Simulation summary

At the DFT (r2SCAN) level, BaLaCuS₃ (#62) shows a theoretical density of 5.07 g/cm^3, an energy above the convex hull of competing phases of -49 meV atom⁻¹ and an energy of cohesion of 5.12 eV atom⁻¹.
According to r2SCAN+rVV10, Cs₂K₂OCl₂ (#139) has a theoretical density of 3.19 g/cm^3, an energy above the convex hull of competing phases of 8 meV atom⁻¹ and an energy of cohesion of 3.12 eV atom⁻¹.
At the DFT (r2SCAN) level, LaPdAg₂ (#139) shows a theoretical density of 9.17 g/cm^3, an energy above the convex hull of competing phases of 96 meV atom⁻¹, an energy of cohesion of 3.82 eV atom⁻¹ and a DOS(EF) of 0.44 per eV per atom.
According to DFT (r2SCAN), MnPd4 (Cmmm) has a theoretical density of 10.74 g/cm^3, an energy above the convex hull of competing phases of -2 meV atom⁻¹, an energy of cohesion of 4.23 eV atom⁻¹ and a DOS(EF) of 0.76 per eV per atom.
At the DFT (r2SCAN) level, La₃Ga₅HfO₁₄ (#150) shows a theoretical density of 6.30 g/cm^3, an energy above the convex hull of competing phases of 2 meV atom⁻¹ and an energy of cohesion of 6.02 eV atom⁻¹.
At the r2SCAN+rVV10 level, AgAlSnSe4 (I-4) shows a theoretical density of 5.09 g/cm^3, an energy above the convex hull of competing phases of 16 meV atom⁻¹ and an energy of cohesion of 3.61 eV atom⁻¹.
According to r2SCAN+rVV10, CaNi₂Ge₂ (#139) has a theoretical density of 6.22 g/cm^3, an energy of cohesion of 4.60 eV atom⁻¹ and a DOS(EF) of 0.586 per eV per atom.
At the r2SCAN+rVV10 level, HfZr₂N₄ (#63) shows a theoretical density of 8.19 g/cm^3 and an energy of cohesion of 7.25 eV atom⁻¹.